HSE06+D3 gives LaScH2I4 in C2/m an energy of mixing from LaHI2 and ScHI2 in the P63/mmc structure of 30.68 meV/atom.